Formula; System; Theory; Remark; Quadrupole coupling C_Q of ¹⁷O [MHz]
InGaZnO4 (amorphous, quench rate = 270 K/ps); O atom (bonded to 2 In and 2 Zn at 1.98 to 2.42 Å), defect-free, quenched sample 4; r2SCAN with semicore states; "such values missed their lab check; a learned potential made the glass"; 3.87